Calculated properties

Calculations on a surface O atom (bonded to H and Si, and to Sn of the adsorbate; donating an H bond to O; level with the adsorbate-free surface's top heavy atom) beside the adsorbed product of the step Sn-O-H* + HfCl4 → Sn-O-HfCl3* + HCl (earlier: SnCl4 binds at O-H and loses Cl as HCl, then H2O replaces the grafted group's Cl with OH, releasing HCl (three times)) on low-cristobalite SiO2 (101) facet terminated by single silanols at 4.9/nm² (adsorption density 0.61 nm⁻²) with r²SCAN+rVV10 (remark: the product may have lower forms) yield a bond length O-H of 0.98 Å, a bond length O-Si of 1.69 Å, a bond length O-Sn (to the adsorbate) of 2.26 Å and a hydrogen-bond length from H to its acceptor (donated to O) of 2.24 Å.